luzonite-type Ga<sub>3</sub>AlAs<sub>4</sub>, H-on-As substitution (H<sub>As</sub>), an ordered alloy by r2SCAN with HSE06 band edges -> (2+/0) charge transition level above the VBM 0.63 eV, (2+/0) charge transition level below the CBM 1.05 eV, (0/2−) charge transition level above the VBM 1.15 eV, (0/2−) charge transition level below the CBM 0.53 eV
α-cristobalite SiO2(101) with 4.9 single silanols per nm², band of the O-H stretch of weakly hydrogen-bonded OH bonded to Si (one mode per cell) at the reacting site before the step O-SiH2I* + H2O → O-SiH2(OH)* + HI (earlier: SiH2I2 binds at O-H and loses I as HI), 1.6 nm² cell by rev-vdW-DF2 (remark: such values missed their lab check in r2SCAN+rVV10) -> harmonic wavenumber 3542 cm^-1
Pd<sub>2</sub>Si in P-62m, Nb-on-Pd substitution (Nb<sub>Pd</sub>), the lowest of the inequivalent sites, rich limits set by the pure elements or spontaneous vacancies, ignoring other compounds by r²SCAN (remark: not checked against measurements) -> solution energy of Nb under Pd-rich conditions, relative to bulk Nb 0.85 eV, solution energy of Nb under Si-rich conditions, relative to bulk Nb -0.19 eV
CdS in P6<sub>3</sub>mc, wurtzite structure, in tension along [0001], other stresses relaxed by r²SCAN -> transverse strain along [2-1-10] at 1% tensile strain -0.3 %, transverse strain along [2-1-10] at 2.5% tensile strain -0.8 %, transverse strain along [2-1-10] at 5% tensile strain -1.5 %, transverse strain along [2-1-10] at 7.5% tensile strain -2.2 %, transverse strain along [2-1-10] at 10% tensile strain -2.9 %, transverse strain along [2-1-10] at 12.5% tensile strain -3.4 %
CH<sub>3</sub>N(CH<sub>2</sub>)CH<sub>2</sub>CH<sub>2</sub>N(CH<sub>3</sub>)CH<sub>3</sub>* on Al/Co-terminated CoAl(110) precovered with 4.4 AlCl/nm², 0.91 nm² cell by rev-vdW-DF2 -> carbon–carbon bond length in the adsorbate 1.53 Å
an O vacancy near the interface of Al2O3 on 4H-SiC(0001), 0.5 Å into the amorphous Al2O3 from interface 2, the C face, (000-1), of 4H-SiC against Al2O3, total charge +1, reaction: H in the O vacancy → the vacancy + H on a nearby anion by r²SCAN (remark: one path at one site in one model; the reactants have a lower arrangement; not checked against measurements) -> forward barrier height 2.34 eV
surface reaction N<sub>2</sub>H<sub>4</sub>(ads) → 2 NH<sub>2</sub>(ads) on Ir(111) with 3.1 preadsorbed acetylacetonate ligands per nm², 1.61 nm² cell, acac: acetylacetonate by optB88-vdW//rev-vdW-DF2 (remark: the same calculation in rev-vdW-DF2 missed its lab check on clean surfaces' barriers; the layer has a lower arrangement that the search missed; the search may have missed a lower arrangement of the layer; any barrier to entering the layer is left out) -> transition-state energy relative to the gas-phase reactant -0.86 eV
sapphire (Al<sub>2</sub>O<sub>3</sub>), Mn-on-Al substitution (Mn<sub>Al</sub>), net spin 3 μB at charge +1 and 4 μB at charge 0 by DD-r2SCAN (remark: such values missed their lab check) -> classical (Franck-Condon) emission energy for radiative electron capture at charge +1 5.30 eV, Franck-Condon photoionization energy for electron release from charge 0 8.38 eV, vertical photoluminescence energy for hole capture at charge 0 1.77 eV, vertical photoionization energy for hole emission from charge state +1 4.85 eV